{"formula": "Ti-Nb-Mo compound TiNb2Mo3", "sg": "Cmm2", "xc": "DFT (r2SCAN)", "density of states N(E) averaged over approximately EF ± 0.2 eV [states/eV per atom]": 0.966}
{"formula": "WSnS2Te2", "sg": "Cm", "xc": "OFR2", "density of states N(E) averaged over approximately EF ± 0.2 eV [states/eV per atom]": 0.350}
{"formula": "Hf-Pd-Zn compound HfPdZn2", "sg": "F-43m", "xc": "DFT (LDA)", "density of states N(E) averaged over approximately EF ± 0.2 eV [states/eV per atom]": 0.415, "Fermi velocity averaged over the Fermi surface [10⁵ m/s]": 4.801}
{"formula": "U-Hg compound UHg2", "sg": "P6/mmm", "xc": "DFT (LDA)", "density of states N(E) averaged over approximately EF ± 0.2 eV [states/eV per atom]": 1.757, "Fermi velocity averaged over the Fermi surface [10⁵ m/s]": 1.766, "spin polarization ratio near the Fermi energy [%]": 62.57, "largest atomic spin magnetic moment [μB]": 2.506}
{"formula": "ruthenium diboride(100) slab", "sg": "Pmmn", "case": "18.5 Å slab", "xc": "r2SCAN+SOC", "density of states N(E) averaged over approximately EF ± 0.2 eV [states/eV per atom]": 0.226}
{"formula": "Pd7Al3", "sg": "C2/m", "case": "(110) surface, 11.6 Å film", "xc": "r2SCAN+D3(BJ)", "density of states N(E) averaged over approximately EF ± 0.2 eV [states/eV per atom]": 0.323}
{"formula": "Ba-Y-Ag compound BaYAg2", "sg": "P4/mmm", "case": "(110) facet, 10.6 Å slab", "xc": "DFT (r2SCAN)", "density of states N(E) averaged over approximately EF ± 0.2 eV [states/eV per atom]": 0.941}
{"formula": "Pd5Ni", "sg": "R32", "case": "(10-10) surface, 4.0 Å film", "xc": "DFT (PBEsol)", "density of states N(E) averaged over approximately EF ± 0.2 eV [states/eV per atom]": 1.683, "spin polarization ratio near the Fermi energy [%]": -51.55, "largest atomic spin magnetic moment [μB]": 1.093}